Calculated properties

ScNiAl in Cmcm | r2SCAN | compression modulus: 122 GPa
hexagonal Sn2CuHf6 in P-62m | r2SCAN+rVV10 | compression modulus: 129 GPa
orthorhombic Ti5B6 in Cmmm | r2SCAN | compression modulus: 226 GPa
orthorhombic NiAl3 (nickel trialuminide) in Pnma | PBEsol | compression modulus: 122 GPa
hexagonal WHf2C3 in P63/mmc | r2SCAN | compression modulus: 295 GPa
ZnGaAlTiN4 in Pc | r2SCAN | compression modulus: 187 GPa
cubic NbMgCsO4 in F-43m | r2SCAN | compression modulus: 65 GPa
Ti4Ta9V5Ge6C12 in Cm | r2SCAN | compression modulus: 223 GPa